Simulation summary

gaseous ScH(OiPr)2, name: hydridodiisopropoxoscandium by G0W0@ωB97X-D3(BJ)//ωB97X-D3(BJ) (remark: not checked against measurements) -> EB of occupied level 1 (numbered from the HOMO, degenerate levels grouped) 9.3 eV, EB of occupied level 2 (numbered from the HOMO, degenerate levels grouped) 10.3 eV, EB of occupied level 3 (numbered from the HOMO, degenerate levels grouped) 10.5 eV, EB of occupied level 4 (numbered from the HOMO, degenerate levels grouped) 12.9 eV, EB of occupied level 5 (numbered from the HOMO, degenerate levels grouped) 13.1 eV, EB of occupied level 6 (numbered from the HOMO, degenerate levels grouped) 13.5 eV
amorphous 2:3:1 indium-gallium-zinc oxide, O atom (neighbours Ga at 1.98 Å (which has 5 O), Zn at 2.04 Å (4 O), In at 2.11 Å (5 O), Ga at 2.21 Å (5 O)), defect-free, quenched sample 7, rearranged to a lower form, 1 eV broadening, energy scale calibrated to ZnO's measured peak by r²SCAN with a full core hole (remark: such values missed their lab check; a learned potential made the glass) -> E_onset (O K-edge, σ = 0.25 Mb) 531.80 eV, centre of gravity of the oxygen K-edge X-ray absorption spectrum over 528–548 eV 538.66 eV, oxygen K-edge absorption peak energy (1st of 3 peaks) 534.0 eV, O K-edge absorption peak energy (2nd of 3 peaks) 537.8 eV, O K-edge XANES peak position (peak 3 of 3) 539.5 eV
the reaction PF2* → PF* + F* on Pt(111) by RPBE//rev-vdW-DF2 -> energy barrier for the surface reaction from the adsorbed initial state 1.25 eV
O-deficient t-HfO2 (P42/nmc) with 3.12% of O sites vacant and uncompensated, clamped to the polar phase's (111) plane at +2% biaxial strain, in its own lowest orientation, Hf32O62 cell by GGA-PBEsol (remark: the same calculation in r2SCAN+rVV10 missed its lab check; the tetragonal cell is distorted, and is tetragonal only on average) -> energy relative to the polar o-phase (Pca2_1) film 46.3 meV per formula unit
the second transition state in the aqueous cleavage of the Hf-N bond of Hf(OH)3-NHHf(OH)3 (a cluster model of the oxidised surface of a nitride of Hf) by H2O2 (keeping its O-O bond), 3 further explicit waters, etchant at 1 mol/L, a path on which the metal first binds the new group; at this point: H transfer by B3LYP-D4/C-PCM -> Hf-N bond distance (bond to the leaving group) 2.299 Å, magnitude of the imaginary frequency ν‡ 370 cm^-1
wurtzite CdSe (P63mc) with Ga on 6.25% of the Cd sites (1.1×10²¹ cm⁻³), periodic array of neutral dopants, at the undoped r2SCAN+rVV10 lattice, no spin-orbit coupling by HSE06 on r²SCAN geometries (remark: this method missed its lab check) -> calculated Δ(EC − EV) of the pristine host with the same density n of jellium-compensated electrons -0.128 eV, optical gap widening in a charged cell of the undoped host with as many extra electrons and a uniform positive background 1.534 eV, electron effective mass from the plasma frequency (undoped host in jellium, same n) 0.433 mₑ, unscreened plasma energy ħω_p of the undoped host at the same electron density in jellium 1.87 eV
BH3 adsorbed on Mo(321) already carrying 3.0 (CH3)3CN adsorbates per square nanometre, 1.67 nm² cell by r²SCAN+rVV10//rev-vdW-DF2 (remark: the same calculation in rev-vdW-DF2 missed its lab check on clean surfaces; the layer rearranges into a lower form than its reference; the search may have missed a lower arrangement of the layer; the clean surface's cell may differ in width) -> change in adsorbate binding energy from the clean surface (positive = weakened, negative = strengthened) -0.25 eV
otherwise uncovered Si0.5Ge0.5(001)-2×1, commensurate with the silicon lattice at −2.0% strain, reaction SiHCl* → SiH* + Cl* (decomposition of an adsorbed fragment; the group's Cl moves to a surface Si atom that is two bonds from its site) bridging the two atoms of one dimer (Si and Si), 2.36 nm² cell by RPBE//r²SCAN+rVV10 (remark: r2SCAN+rVV10 missed its lab check on barriers; may be too high, as neighbouring dimers tilt alike at a saddle; one random arrangement of the alloy) -> activation barrier 0.63 eV, reverse activation energy 0.59 eV
CdTe, point defect Au(Cd), charge -1, atom: Cd with 4 Te at 2.80 to 2.86 Å, 4.6 Å from the defect by r²SCAN ΔSCF (remark: such values missed their lab check, which had only other elements) -> Cd 3d core-level binding energy shift from the defect-free crystal -0.33 eV, initial-state component of the cadmium 3d XPS chemical shift, referenced to the defect-free host -0.30 eV, final-state contribution to the Cd 3d core-level shift relative to the perfect crystal -0.03 eV
single In adatom on free-standing pristine graphene under 2% biaxial tensile strain by r²SCAN+rVV10 (remark: this method missed its lab check; may not be converged) -> E_ads at the most favorable site, referenced to the isolated atom, positive for binding 1.13 eV, transition-state energy relative to the isolated atom, for passage through the sheet 10.29 eV, energy at the most stable site relative to bulk In 1.52 eV, ETS for penetration vs. bulk In 12.94 eV
rutile O2Ti (No. 136), point defect Cu(Ti), net spin 1 μB at charge -2 and 0 μB at charge -3 by HISS (remark: the carrier changes its orbital on the way; depends on the cell's size; the host also self-traps holes; from an extrapolated curve; such barriers missed their lab check, and real ones can be far lower) -> classical hole capture barrier at charge -3 from the configuration coordinate diagram 1.82 eV
β-N4Si3, point defect Tc(Si), charge +2, spin 1/2, about Cs symmetry, nucleus: N with 2 Si at 1.79 Å and 1 Tc at 1.85 Å, 1.85 Å from the atom with the most spin by r²SCAN on HSE06 geometries -> ¹⁴N NQCC -1.35 MHz, Voronoi spin population of the atom 0.188 electrons
HfO4Zr (No. 7), (Sr(Hf) + V(O)) complex, polar orthorhombic phase, Hf and Zr in alternate (001) planes, charge -1, spin 1/2, on the O site with 2 Hf and 1 Zr at a mean 2.11 Å, about C1 symmetry by r²SCAN on HSE06 geometries -> integrated spin density summed over all Hf sites 0.17 electrons, integrated spin density summed over all O sites 0.31 electrons, integrated spin density summed over all Sr sites 0.15 electrons, integrated spin density summed over all Zr sites 0.36 electrons
rearranged form of amorphous HfO2 with F, recoil ejection of HfF from the surface, kick along the outward normal to the group HfF as a whole with ligands that it shared with its neighbours, which has 4 Hf-O, 2 Hf-F and 1 F-Hf bonds to the surface and whose Hf lies 3.49 Å below the highest atom, 1.19 nm² cell at 0 K, one trajectory after a recoil of 26.12 eV, the departing fragment being the kicked atoms with any ligands that hung on them, less any that have broken away by r²SCAN molecular dynamics (remark: a learned potential made the glass) -> retarding force on the leaving fragment at 10.21 fs 7.24 eV/Å, retarding force on the leaving fragment at 21.59 fs 8.56 eV/Å, retarding force on the leaving fragment at 33.96 fs 7.33 eV/Å, retarding force on the leaving fragment at 47.51 fs 2.20 eV/Å, retarding force on the leaving fragment at 60.82 fs 6.27 eV/Å, retarding force on the leaving fragment at 77.79 fs 5.83 eV/Å
monolayer NbOFCl (NbOI2 type, ordered Cl/F bridges, metals paired across the chlorine bridges), relaxed from a polar start by LDA (remark: not checked against measurements; it has no polar well; another form is lower than the polar one) -> lattice vector length along the metal-oxygen chain axis 3.809 Å, lattice constant along the halogen-bridged axis 6.184 Å, distance between the top and bottom atomic planes 3.82 Å, metal dimerization d_long − d_short across the halogen bridges 0.382 Å
a-GaZnO (Ga:Zn = 1:1), O atom (bonded to 2 Ga and 1 Zn; 2.28 Å from the defect) at an O vacancy (charge +2; the missing O was bonded to 1 Ga and 2 Zn; nearest metals Zn at 1.9 Å, Ga at 2.4 Å, Zn at 2.4 Å, Ga at 2.7 Å and Zn at 2.8 Å) by LAK on r²SCAN geometries (remark: such values missed their lab check; a learned potential made the glass) -> ¹⁷O quadrupolar coupling constant C_Q -5.00 MHz
interstitial oxygen near the interface of SiO2 on Si3N4, 5.8 Å into the amorphous SiO2 from interface 1, bonded to 1 O + 1 Si at charge 0, bonded to 2 Si at charge -2 by r²SCAN (remark: one site in one model; shallow levels aren't counted; the defect moves or rebonds away from this site; its depth differs with its charge) -> q for E_VBM ≤ EF ≤ E_CBM in a-Si3N4 -2 e
a-GaZnO (Ga:Zn = 1:2), Ga atom (bonded to 4 O; 2.37 Å from the defect) at interstitial H (charge -1; as a hydroxyl; nearest metals Ga at 2.4 Å, Zn at 2.4 Å, Zn at 2.5 Å, Zn at 2.6 Å and Zn at 2.7 Å) by r²SCAN (remark: such values missed their lab check; a learned potential made the glass; metals trap two of the electrons, and in HSE06 such forms are almost never as stable as charge +1) -> C_Q(⁷¹Ga) 18.3 MHz, ηQ 0.57
O vacancy near the interface of HfO2/SiO2 on Si(001) (model 2), 2.0 Å into the amorphous HfO2 from interface 3, the second interface of SiO2 with HfO2, at a site bonded to 3 Hf by HISS (remark: one site in one model; one charge is only metastable; the defect moves or rebonds away from this site; a nearby site is lower; a lower state of another sort isn't counted; a lower structure may be missing; the same calculation in HSE06 missed its lab check) -> Et − Ev (+2/+1), Si 3.18 eV
zinc-blende ZnS(110), with one H2S for each top Zn, a third of them split into SH and H, band of the S-H stretch of weakly hydrogen-bonded SH bonded to three Zn (2 modes per cell), 1.2 nm² cell by GGA-PBEsol -> mean length of the bonds involved in the stretch 1.369 Å
zinc-blende AlP (No. 216), point defect Ag(i) by DD-RSH-CAM -> minimum Ag–P interatomic distance in charge state +1 2.46 Å
4H-CSi, point defect H(C), 4H polytype, quasi-cubic (k) C site, charge -1, H relaxed off the site by r²SCAN (remark: rough, as a distortion around the defect is nearly unstable) -> k_stretch(H–Si) for the Si closest to H among those adjacent to it or to its initial site 9.0 eV/Å², longitudinal force constant between H and the 2nd nearest of the Si atoms neighboring it or its starting site 2.5 eV/Å², longitudinal spring constant between hydrogen and its 3rd nearest silicon atom among the neighbors of its relaxed and initial positions 1.1 eV/Å², k_stretch(H–C) for the C closest to H among those adjacent to it or to its initial site 2.2 eV/Å², longitudinal spring constant between hydrogen and its 4th nearest silicon atom among the neighbors of its relaxed and initial positions 0.8 eV/Å²
gaseous Co(CH3NC(CH2)NCH3)(Me-amd), Me-amd: N,N'-dimethylacetamidinate by r²SCAN-D4//ωB97X-D3(BJ) (remark: a ground state's spin is unsure) -> energy of the triplet relative to the quintet -70.4 kJ/mol
PdSi (No. 62), one extra Cl atom, having taken the site of one Si, which it pushed off by LAK + defect scattering theory (remark: not checked against measurements; less reliable, as a host atom has left its site) -> average residual resistivity per at.% over crystal directions, dilute limit 51.9 μΩ cm per at.%
Cu2Al3 (P-3m1), interstitial Cl, having pushed one Cu off its site by RPBE + defect scattering theory (remark: not checked against measurements; less reliable, as a host atom has left its site) -> average residual resistivity per at.% over crystal directions, dilute limit 27.0 μΩ cm per at.%
IrH(PF3)4 adsorbed on Ir(111) already carrying 1.9 PF3 adsorbates per square nanometre, 1.61 nm² cell by RPBE//rev-vdW-DF2 (remark: the same calculation in rev-vdW-DF2 missed its lab check on clean surfaces; an adsorbed state may be short-lived; only a state on top of the layer, and a chemisorbed one may have been missed) -> E_ads (negative if bound) 0.38 eV
bare TiN(100) surface, C atom (bonded to 3 H and Si; one of 2 alike) of intact adsorbed SiMe2Cl2, coverage 0.86 per nm² by RPBE ΔSCF on r²SCAN+rVV10 geometries (remark: its lab check passed, but had no case like this; partly dissociated, with a bond stretched by over 18%; at best metastable, as a reacted form is lower) -> C 1s core-level binding energy relative to EF (calibrated against one experimental peak) 285.01 eV
O adsorbed on Al-terminated NiAl(100), 1.5 O atoms/nm², most stable site by rev-vdW-DF2 -> maximum atomic displacement d_max in the host 0.19 Å, E_strain(host) 0.14 eV
silicon (100) surface in the 2×1 reconstruction with one hydrogen atom at each end of every dimer, etch step F2(g) → F (on a further Si and a further Si) + F (on the site's own Si), with the surface's Si-Si parted (the first reaction of F2 near the Si-Si dimer bond of (*Si)2(*SiH)SiH; biaxially strained by +2%), 1.23 nm² cell by HSE06-D3(BJ)//r²SCAN+rVV10 (remark: not checked against measurements) -> ΔE (separated reactants → product) -5.70 eV
gaseous Hf(CH3CH2O)Cl3 by ωB97X-D3(BJ) -> magnitude of the dipole moment 3.64 D
In2O3 in non-crystalline form, reaction In-O + HCl → In-Cl + H-O of one molecule with one In-O bond, lowest found in a search over such bonds by r²SCAN on r²SCAN+rVV10 geometries (remark: the same calculation in r2SCAN+rVV10 missed its lab check on reaction energies; a learned potential made the glass; the search is unsure in glasses with a metal; the attacked bond doesn't fully break) -> overall reaction energy from the free gas molecule and guest-free glass to the product (negative if downhill) -0.26 eV
OZn, (S(O) + V(O)) complex, net spin 1 μB at charge +1 and 0 μB at charge 0 by HSE (remark: one charge is never the lowest (negative U); such energies were too low in their lab check) -> photon energy of vertical emission on electron capture at charge +1, if radiative 0.09 eV, vertical optical ionization energy, electron to the conduction band, initial charge state 0 2.15 eV, vertical emission energy for recombination of a valence band hole with the defect in charge state 0 0.40 eV, E_abs for hole photoemission to the valence band from q = +1 (vertical) 2.45 eV